DFT results

Task: estimate the r²SCAN result for orthorhombic ZrPtAu [Cmcm].
Answer: average net Bader charge per Zr atom 1.88 e, average net Bader charge per Pt atom -1.14 e and average net Bader charge per Au atom -0.75 e

Task: estimate the r²SCAN result for ScNi5Si2 [Immm].
Answer: average net Bader charge per Sc atom 1.64 e, average net Bader charge per Ni atom -0.43 e and average net Bader charge per Si atom 0.25 e

Q: What does r²SCAN give for LaCu4AsP2 [P4/nmm]?
A: The average net Bader charge per La atom is 1.56 e, the average net Bader charge per Cu atom is 0.19 e, the average net Bader charge per As atom is -0.71 e and the average net Bader charge per P atom is -0.80 e.

Task: estimate the r²SCAN result for AgAuZn4 [C2/m].
Answer: average net Bader charge per Ag atom -0.17 e, average net Bader charge per Au atom -0.61 e and average net Bader charge per Zn atom 0.19 e

Q: What does r²SCAN give for Rb6ZnO4 [P63mc]?
A: The average net Bader charge per Rb atom is 0.77 e, the average net Bader charge per Zn atom is 1.13 e and the average net Bader charge per O atom is -1.44 e.

Task: estimate the r²SCAN result for trigonal CaBiTeO6 [P-31c].
Answer: average net Bader charge per Ca atom 1.68 e, average net Bader charge per Bi atom 2.22 e, average net Bader charge per Te atom 3.40 e and average net Bader charge per O atom -1.22 e

Task: estimate the r²SCAN result for orthorhombic Ba2Pd5Ge4 [Fmmm].
Answer: average net Bader charge per Ba atom 1.33 e, average net Bader charge per Pd atom -0.56 e and average net Bader charge per Ge atom 0.04 e

Q: What does r²SCAN give for cubic Fe3Ni [Pm-3n]?
A: The average net Bader charge per Fe atom is 0.18 e and the average net Bader charge per Ni atom is -0.55 e.

Q: What does r2SCAN+rVV10 give for tetragonal Ba2CuAu3Bi4 [P-4m2]?
A: The average net Bader charge per Ba atom is 1.33 e, the average net Bader charge per Cu atom is -0.07 e, the average net Bader charge per Au atom is -0.81 e and the average net Bader charge per Bi atom is -0.04 e.

Q: What does r²SCAN give for tetragonal MgNi8 [I4/mmm]?
A: The average net Bader charge per Mg atom is 1.59 e and the average net Bader charge per Ni atom is -0.20 e.

Q: What does r²SCAN give for orthorhombic FeGeOS [P212121]?
A: The average net Bader charge per Fe atom is 1.08 e, the average net Bader charge per Ge atom is 1.21 e, the average net Bader charge per O atom is -1.30 e and the average net Bader charge per S atom is -1.00 e.

Task: estimate the r²SCAN result for tetragonal FeRh2Ir9 [P4/mmm].
Answer: average net Bader charge per Fe atom 0.90 e, average net Bader charge per Rh atom 0.17 e and average net Bader charge per Ir atom -0.14 e

Q: What does r²SCAN give for orthorhombic BaCu2Al5 [Immm]?
A: The average net Bader charge per Ba atom is 1.13 e, the average net Bader charge per Cu atom is -2.59 e and the average net Bader charge per Al atom is 0.81 e.

Task: estimate the r²SCAN result for TiV6Ga [Amm2].
Answer: average net Bader charge per Ti atom 0.87 e, average net Bader charge per V atom 0.05 e and average net Bader charge per Ga atom -1.16 e

Q: What does r²SCAN give for tetragonal Mn6Ge2N [P-4m2]?
A: The average net Bader charge per Mn atom is 0.60 e, the average net Bader charge per Ge atom is -0.96 e and the average net Bader charge per N atom is -1.69 e.

Task: estimate the r2SCAN+U result for triclinic Li5Mn6O12 [P1].
Answer: average net Bader charge per Li atom 0.91 e, average net Bader charge per Mn atom 1.81 e and average net Bader charge per O atom -1.28 e